Computed values

Compound; Space group; observed; Theory; Remark; Result
Ba3Ni3As4; P2/m; -; r2SCAN; -; atomic volume 24.1 Å³/atom
PtO(SeO4); I-4; -; r²SCAN+rVV10; the magnetic order is undecided; "highest magnetic moment on any atom 0.30 μ_B; volume magnetization μ0M 0.00 T; Fermi-level spin polarization magnitude 0.00 %; energetic preference for ferromagnetism over the lowest-lying alternative ordering -3 meV per magnetic atom"
half-Heusler MgLiAs; -; -; an optimally tuned hybrid (PBE-based); -; "tuned fraction of short-range exact exchange 31.6 %; spread of the WF selected for tuning 3.05 Å²"
TiO2; I-42d; "TiO2 (anatase, I41/amd): refractive index = 2.6 (at 589 nm, natural mineral); TiO2 (rutile, P42/mnm): size of the birefringence = 0.29 (at 589 nm, uniaxial positive)"; r²SCAN, of the electrons alone, at long wavelengths; -; "optical refractive index 2.007; birefringence magnitude 0.066"